DFT results

an O vacancy with added N near the interface of La-doped HfO2/SiO2 on Si(001) (0.2 Å into the amorphous HfO2 from interface 2, the first interface of SiO2 with HfO2) was studied in HSE (remark: one site in one model; includes a wider rearrangement of the stack; a lower structure may be missing; not checked against measurements), where its binding energy relative to an isolated N atom with the Fermi level at the Si valence band maximum (positive = bound) equals 2.29 eV, its nitrogen binding energy referenced to the free atom for a Fermi level in the middle of the silicon band gap (positive when bound) equals 3.98 eV and its nitrogen binding energy referenced to the free atom for a Fermi level at the silicon conduction band edge (positive when bound) equals 5.67 eV.

an O vacancy with added N near the SiO₂/Si(001) interface (model 3) (distance from interface 1 into the amorphous SiO₂: 0.4 Å) was studied in r²SCAN (remark: one site in one model; the defect moves or rebonds away from this site; not checked against measurements), where its binding energy Eb referenced to an isolated N atom, positive for a bound state, with the defect charge unchanged at +1 equals 9.63 eV, its binding energy relative to an isolated N atom with the Fermi level at the Si valence band maximum (positive = bound) equals 6.95 eV and its nitrogen binding energy referenced to the free atom for a Fermi level in the middle of the silicon band gap (positive when bound) equals 6.57 eV.

Within HISS, oxygen vacancy with incorporated nitrogen near the interface between amorphous HfO₂ and the amorphous In₂O₃ beneath it (distance from interface 1 into the amorphous HfO₂: 2.0 Å) (remark: one site in one model; a lower state of another sort isn't counted; a lower structure may be missing; the passivant doesn't stay bonded at the defect; includes a wider rearrangement of the stack; not checked against measurements) is found to have an Eb(N) at EF = EV of a-In₂O₃ (vs. free N atom, Eb > 0 means bound) of 9.08 eV.

Within r²SCAN, a regular As-As bond with an added N atom near the Al₂O₃/As-terminated In₀.₅Ga₀.₅As(001) interface (depth 1.2 Å in the In₀.₅Ga₀.₅As, upper As-terminated (001) face against Al₂O₃, interface 1) (remark: one site in one model; not checked against measurements) is found to have a binding energy of N in the p-type limit (EF at the In₀.₅Ga₀.₅As VBM, free-atom reference, positive if bound) of 3.56 eV, an Eb vs. free N atom (EF = Ev + Eg/2 in In₀.₅Ga₀.₅As, > 0 if bound) of 3.66 eV and an energy released on binding a free N atom with the Fermi level at the bottom of the In₀.₅Ga₀.₅As conduction band of 3.75 eV.

oxygen vacancy with incorporated nitrogen near the interface between amorphous HfO₂ and the amorphous In₃GaZn₂O₈ beneath it (distance from interface 1 into the amorphous In₃GaZn₂O₈: 2.9 Å) was studied in HISS (remark: one site in one model; includes a wider rearrangement of the stack; a lower structure may be missing; the passivant doesn't stay bonded at the defect; its depth differs with its charge; not checked against measurements), where its Eb(N) at EF = EV of a-In₃GaZn₂O₈ (vs. free N atom, Eb > 0 means bound) equals 6.34 eV.

Within HSE, an O vacancy with added N near the interface of nitrided SiO2 on the polar faces of 4H-SiC (0.9 Å from interface 1 on the nitrided amorphous SiO₂ side, Si face (0001) of 4H-SiC) (remark: one site in one model; not checked against measurements) is found to have a binding energy Eb referenced to an isolated N atom, positive for a bound state, with the defect charge unchanged at 0 of 5.04 eV, an energy gain on capture of a neutral N atom from vacuum (Fermi level at the centre of the 4H-SiC gap, positive if exothermic) of 5.26 eV and a N binding energy relative to the gas-phase atom (positive when bound, electron chemical potential at the 4H-SiC CBM) of 6.82 eV.

Within r²SCAN, an O vacancy with added N near the interface of amorphous SiO2 on amorphous InGaZnO4 (model 2) (1.2 Å into the amorphous InGaZnO4 from interface 1) (remark: one site in one model; the defect moves or rebonds away from this site; a nearby site is lower; a lower state of another sort isn't counted; a lower structure may be missing; an unsure charge correction; its depth differs with its charge; not checked against measurements) is found to have a dissociation energy for release of a free N atom, EF at midgap of a-InGaZnO₄ of 3.66 eV.